Simulation summary

initially clean α-MoO3(010) slab in which 1.5 oxygen atoms per nm² have each been exchanged for 2 F, 1.29 nm² cell | r2SCAN+rVV10 (remark: the slab may be too thin) | shift of the vacuum level from the unmodified surface (against the potential deep in the slab) -0.08 eV
bare Cu(100) substrate, ordered monolayer of the phosphonic acid C8H19O3P (R-PO(OH)2 → RPO3* + H2, R = octyl), 4.51 molecules per nm², 2 per cell | optB88-vdW on rev-vdW-DF2 geometries (remark: not checked against measurements; noisy by about 0.05 eV) | work function of the uncoated surface 4.83 eV
the second transition state in the aqueous oxidation of the Ga-P bond of Ga(OH)2(H2O)-PH2 (a cluster model of GaP) by HO2⁻, 3 further explicit waters, etchant at 1 mol/L, multistep oxidation; at this point: 2 H transfers | B3LYP-D4/C-PCM | Ga-P distance (bond to the leaving group) 2.436 Å | magnitude of the imaginary frequency 628 cm-1
gaseous NiMe2, name: dimethylnickel | ωB97M-V//ωB97X-D3(BJ) | Ni 3d share of the extra electron's orbital in the relaxed anion 67 % | Ni 4s share of the extra electron's orbital in the relaxed anion 28 % | root-mean-square radius of the extra electron's orbital in the relaxed anion 1.3 Å
gaseous MnO2⁻, anion of: manganese dioxide | ωB97M-V//ωB97X-D3(BJ) | ground-state spin multiplicity 5
perovskite CaTiO3 with 2 substitutional Y_Ti and 1 V_O in 8 formula units, lowest arrangement found, stress-free, space group P1, pseudocubic axes a ≤ b ≤ c | LDA (remark: the same calculation in r2SCAN+rVV10 missed its lab check; the cell is polar, so this may be a frozen ferroelectric's response) | soft-mode frequency along a 276 cm-1 | soft-mode frequency along b 173 cm-1 | soft-mode frequency along c 78 cm-1 | soft-mode share of the ionic permittivity along a 0.08 | soft-mode share of the ionic permittivity along b 0.07 | soft-mode share of the ionic permittivity along c 0.08
one added water molecule (whole or as two hydroxyls) in amorphous In-Ga oxide (In:Ga = 3:1), at a site beside a void where it rests at charge 0 as two hydroxyls, with O bonded to In at 2.17 Å, In at 2.21 Å, In at 2.23 Å, and O bonded to Ga at 1.86 Å, Ga at 2.17 Å | HSE06 (relaxed in HSE06) (remark: a learned potential made the glass; not checked against measurements, and a related check on crystals missed; one site in one model) | energy as two hydroxyls less that as the whole molecule -0.17 eV
elementary step MoO2(NH)Cl2* → MoO2(NH)Cl* + Cl* on β-Mo2N(001) (Mo/N termination) | r2SCAN+rVV10//rev-vdW-DF2 (remark: the same calculation in rev-vdW-DF2 missed its lab check) | activation barrier from the adsorbed reactant 0.12 eV
gas-phase reaction MoOF4 + SiH(OSiH3)3 → Mo(Si(OSiH3)3)(OH)F4, second reactant: a molecular model of a hydride; surface modeled: silica | ωB97X-D3(BJ) | Hirshfeld charge on the Mo in the first reactant 1.13 e | H-Si distance (reacting bond in the second reactant) 1.47 Å | H-Si Mayer bond order (reacting bond in the second reactant) 0.97
Al [Fm-3m], substitutional Se on the Al site at the maximum of the generalized stacking fault energy (GSFE) curve for 1/6[11-2] slip on the (111) plane | PBEsol on r2SCAN geometries (remark: not checked against measurements) | segregation energy (on the site nearest the fault plane, negative if bound) -0.178 eV
Nb4KO5F [P4/mmm], r2SCAN structure | LAK + Boltzmann transport with a constant mean free path (remark: the same calculation in r2SCAN missed its lab check; a component's sign depends on the scattering that is assumed; so anisotropic that a polycrystal's value can lie far from the mean) | ordinary weak-field Hall coefficient at 295 K (negative if electron-like) (field along a) -3.75 ×10⁻¹⁰ m³/C | ordinary weak-field Hall coefficient at 295 K (negative if electron-like) (field along c) -0.374 ×10⁻¹⁰ m³/C | ordinary weak-field Hall coefficient at 295 K (negative if electron-like) (averaged over directions) -2.62 ×10⁻¹⁰ m³/C
a single Ni adatom on monolayer 1T-SnS2, including any reaction with the surface | PBEsol (remark: the same calculation in r2SCAN+rVV10 missed its lab check; it reacts with the surface, and a lower structure may well be missing) | binding energy against the free atom (positive if bound) 5.24 eV
parallel bilayer InSe with AbbA BccB stacking, at -2% biaxial strain, sites lettered from the bottom, anions in capitals | HSE06 on r2SCAN+rVV10 geometries (remark: not checked against measurements) | mean electrostatic potential at the upper layer's atoms minus the lower's -5.5 mV
the gas-phase dissociative electron attachment e⁻ + MoI → Mo⁻ + I | ωB97M-V//ωB97X-D3(BJ) (remark: not checked against measurements; includes a large, rough spin-orbit shift) | thermochemical threshold energy at 0 K 1.96 eV
gaseous Si(CH2Ph)Cl3, name: (benzyl)trichlorosilane | ωB97X-D3(BJ) | Si-C distance (center to ligand) 1.852 Å | Si-Cl distance (center to ligand) 2.036 Å | smallest C-Si-Cl angle 110 degrees | largest C-Si-Cl angle 111 degrees | Cl-Si-Cl angle 108 degrees
cubic boron monoarsenide [F-43m], Cu incorporated on the B sublattice | HSE06 (remark: this method missed its lab check on levels) | zero phonon line (electron capture at charge -1) 0.62 eV | relaxation energy (electron capture at charge -1) 0.18 eV | mean phonon energy (electron capture at charge -1) 60 meV | lower bound on the Huang Rhys factor (electron capture at charge -1) 3.0 | classical barrier to nonradiative capture (electron capture at charge -1) 0.28 eV | emission peak if radiative (electron capture at charge -1) 0.44 eV
adsorbate-free Mo(110), surface Mo atom (bonded to H and 10 Mo; level with the adsorbate-free surface's top heavy atom; one of 2 alike) beside the adsorbed product of the step N2H4 → NHNH2* + H* (N2H4 dissociates at a bond to H), coverage 0.89 per nm² | r2SCAN ΔSCF on r2SCAN+rVV10 geometries (remark: the product may have lower forms) | core-level Mo 3d5/2 binding energy (from the Fermi level, calibrated to one measured line) 227.67 eV | core-level Mo 3d5/2 binding-energy shift (relative to the substrate's own line) -0.22 eV | initial-state part of the Mo 3d5/2 shift (relative to the substrate's own line) -0.09 eV | final-state (screening) part of the Mo 3d5/2 shift (relative to the substrate's own line) -0.13 eV
amorphous TiO2 with 4.1 OH/nm², reaction O-H* + Ru(tmm)(CO)3 → O-Ru(CO)3(tmm·H)* (Ru(tmm)(CO)3 = tricarbonyl(trimethylenemethane)ruthenium) at a full inhibitor layer of pyridine (bound by pyridine + H* → C5H6N*; 1.4 per nm²), less one molecule per cell,, 1.46 nm² cell, gas at 10 Pa | transition-state theory on r2SCAN+rVV10 (remark: not checked against measurements; one patch of a glass that a learned potential made; with estimated vibrations) | Arrhenius activation energy of the reaction from the adsorbed state (250 °C) 0.86 eV | log10 of the prefactor of the reaction from the adsorbed state in s⁻¹ (250 °C) 12.7 | log10 of the rate constant of the reaction from the adsorbed state in s⁻¹ (250 °C) 4.4 | log10 of the reverse rate constant in s⁻¹ (250 °C) 2.4 | log10 of the forward rate per site in s⁻¹, ignoring the reverse reaction (250 °C) -3.4
a-Si3N4 surface bearing 4.3 NH2 groups and 4.3 NH groups per nm², inhibitor layer of CF3C2H4SH (bound by CF3C2H4SH + NH2* → C3H4SF3* + NH3), 1.16 nm² cell, 0.9 molecules per nm² | r2SCAN+rVV10 (remark: one patch of a glass that a learned potential made; the slab has a lower form; this layer may not form) | highest occupied level of the slab (relative to vacuum) -5.07 eV | lowest unoccupied level of the slab (relative to vacuum) -1.11 eV
Ru(0001) with a quarter monolayer of atomic oxygen adsorbed at hcp hollows in a (2×2) arrangement, surface Ru atom (bonded to 9 Ru, and to N of the adsorbate; 1.2 Å below the adsorbate-free surface's top heavy atom) beside intact adsorbed N2H4, coverage 0.99 per nm² | r2SCAN on r2SCAN+rVV10 geometries | Bader charge of Ru (ground state) 0.14 e | Bader charge of Ru (with the core hole, counting its charge) -0.17 e
O-site N dopant in amorphous InGaZnO (In/Ga/Zn = 2/3/1), at an O site originally bonded to Ga at 1.94 Å, Ga at 2.06 Å, In at 2.23 Å, In at 2.37 Å | DD-PBE0 (remark: a learned potential made the glass; not checked against measurements, and a related check on crystals missed; one site in one model) | reaction energy of filling the O vacancy (negative if favourable) (from ½N2, charge 0 when empty and -1 when filled, Fermi level at the conduction band minimum) -0.93 eV | reaction energy of filling the O vacancy (negative if favourable) (from ½N2, charge +2 when empty and -1 when filled, Fermi level at the conduction band minimum) -1.70 eV
hafnon (HfSiO4), Si-site P adjacent to a H interstitial defect (P_Si–H_i), in its lowest form at each charge | HSE06 (remark: the pair may not be bound; not checked against measurements) | lowest principal value of the elastic dipole (positive if it expands the crystal) (charge +2, Fermi level at the valence band top) -1.5 eV | middle principal value of the elastic dipole (positive if it expands the crystal) (charge +2, Fermi level at the valence band top) -0.2 eV | highest principal value of the elastic dipole (positive if it expands the crystal) (charge +2, Fermi level at the valence band top) 5.7 eV
amorphous silicon oxyfluoride (SiOF) whose F atomic fraction is 7% (represented by Si36F8O68), reaction Si-O + HF → Si-F + H-O of one molecule with one Si-O bond, at one 1.62 Å bond picked for a low transition state, with the attacked Si bonded to 1 F and 3 O, and the leaving O to 2 Si at an angle of 122° to the bond | PBE0-D3(BJ) on r2SCAN+rVV10 geometries (remark: not checked against measurements; the glass is a bond-switching model) | energy of the molecule beside the bond before it reacts (relative to the free gas and the empty glass) -0.31 eV
CuI [P63mc] | r2SCAN+rVV10//rev-vdW-DF2 (remark: not checked against measurements) | harmonic enthalpy of formation at 298 K (from solid Cu and I2 gas at 1 bar) -0.376 eV/atom